{"compound": "amorphous HfO2 with 6.7 F per nm²", "system": "etch step *HfF5 + HF(g) → *HfF5-F + H (on 1 O) (HF splitting its H-F bond), at a site where one Hf atom starts bonded to F at 1.89, F at 2.06, F at 2.09, F at 2.15, F at 2.16, O at 1.96 Å, 1.19 nm² cell", "method": "transition-state theory on RPBE//r²SCAN+rVV10", "remark": "not checked against measurements; one patch of a glass that a learned potential made; one site of one small amorphous model; the surface is metastable, as it has a lower form", "log10(rate/s⁻¹) per free site, from the gas at 1 Torr and 25 °C": -1.4, "log10(rate/s⁻¹) per free site, from the gas at 1 Torr and 250 °C": 0.1, "log10(rate/s⁻¹) per free site, from the gas at 1 Torr and 600 °C": 1.0, "log10 of the rate coefficient in s⁻¹ for crossing the activation barrier from the adsorbed state, 25 °C": 6.7}
{"compound": "a Si vacancy near the interface of nitrided SiO2 on Si0.75Ge0.25(110) strained to Si", "system": "8.5 Å into the Si0.75Ge0.25 from interface 1, at a site bonded to 3 Ge + 1 Si, Fermi level at the VBM of Si0.75Ge0.25, against Si", "method": "HISS", "remark": "one site in one model; not checked against measurements", "E_f (q = +2) [eV]": 3.96, "E_f (q = +1) [eV]": 3.85, "E_f (q = 0) [eV]": 4.00, "E_f (q = -1) [eV]": 4.71, "E_f (q = -2) [eV]": 5.85, "E_f (q = -3) [eV]": 7.22}